When high-temperature clinoenstatite (MgSiO₃) (P = 2.5 GPa) is calculated with r2SCAN, the relative enthalpy ΔH vs. the Cm polymorph is -344.6 meV atom⁻¹. When rhombohedral CuZnO₂ (#166) (P = 12 GPa) is calculated with PBE+D4 (remark: doubtful: it includes the strain energy of another functional's geometry), the relative enthalpy ΔH vs. the Cm polymorph is -99.41 meV atom⁻¹.